When MnF4 [I41/a] is calculated with r2SCAN+U, the cell volume per atom is 12.1 Å3/atom. We ran r2SCAN on Y2AsS [No. 166] and found that its total magnetic moment per atom is 0.00 μB per atom.